According to r2SCAN, hexagonal Mn<sub>3</sub>Sn (10-10) has a surface energy per unit area of 1.0 J/m2. According to r2SCAN, O6 Pd2 Ti1 (111) [No. 136] (remark: may be polar) has a surface energy per unit area of 1.5 J/m2. According to r2SCAN, Cr6 Ga4 Pd1 (010) [No. 36] has a surface energy per unit area of 2.1 J/m2. According to r2SCAN+rVV10, Co4 Nb1 Sn2 Zr1 (113) [No. 123] has a surface energy per unit area of 2.3 J/m2. At the r2SCAN level, Bi2 O6 Ru1 (10-1) [No. 15] shows a surface energy per unit area of 0.8 J/m2. At the r2SCAN level, C3 Ta1 Ti2 (203) [No. 62] shows a surface energy per unit area of 1.7 J/m2. At the r2SCAN+rVV10 level, Bi1 Br1 Hg3 Se4 (10-13) [No. 186] (remark: perhaps lowered by a distortion) shows a surface energy per unit area of 0.4 J/m2. At the r2SCAN level, B1 Co2 (112) [No. 140] shows a surface energy per unit area of 2.8 J/m2. At the r2SCAN+rVV10 level, As4 Te4 (021) [No. 14] shows a surface energy per unit area of 0.2 J/m2. At the r2SCAN level, Ba4 O12 Os3 (10-17) [No. 166] shows a surface energy per unit area of 0.7 J/m2. According to r2SCAN, C1 Mn1 Ti1 V1 (112) [No. 107] has a surface energy per unit area of 2.7 J/m2. According to r2SCAN, the (001) surface of Na2HgSn [Cmcm] has a surface energy per unit area of 0.5 J/m2. According to r2SCAN, ordered PbZr<sub>0.5</sub>Ti<sub>0.5</sub>O<sub>3</sub> (100) [No. 107] has a surface energy per unit area of 1.0 J/m2. At the r2SCAN level, Cr1 Te1 (11-28) [No. 194] shows a surface energy per unit area of 0.5 J/m2. At the r2SCAN level, As1 Fe1 Ge2 Ni2 (301) [No. 62] shows a surface energy per unit area of 1.3 J/m2. According to r2SCAN, C2 Hf2 N1 Ta1 (001) [No. 129] has a surface energy per unit area of 1.4 J/m2.